Calculated properties

ZnSnO3 in R3c (+3% biaxial strain in the (0001) plane) was studied in PBE, where its calculated E_gap equals 0.83 eV. When unstrained ZnSnO3 (R3c) is measured, the band gap is 3.4 eV.